Calculated properties

According to r2SCAN, B substituting for Si at the coincidence interface of C54 TiSi2(001) with N-terminated wurtzite AlN(000-1) (substituting for Si 3.8 Å from the interface plane, one solute atom per 0.79 nm², matched at 4:9 surface cells, rotated by 0.1°, AlN strained by 2.5% and 1.9%, with a the shortest axis and c the longest) (remark: not checked against measurements; an idealized interface, with no sites tried inside the AlN; a lower, rearranged form isn't counted; the solute relaxes over 1 Å off that site) has a segregation energy from a substitutional site in bulk TiSi2 (negative if bound) of -1.18 eV.